Simulation summary

With HISS, we obtain for a dangling bond of Ge3≡Ge• type near the Ge(001)/SiO<sub>2</sub> interface (1.1 Å into the Ge from interface 2, total charge +1, reaction: Ge-H + H in a bond of the channel → bare Ge + H2) (remark: one path at one site in one model; not checked against measurements) an energy of the reaction's starting structure, taking an isolated uncharged dangling bond plus free H<sub>2</sub> plus a hole at the germanium valence-band top as zero of 0.11 eV and a transition-state energy relative to the isolated neutral dangling bond, gas-phase H<sub>2</sub> and a hole at the Ge valence-band maximum of 1.15 eV.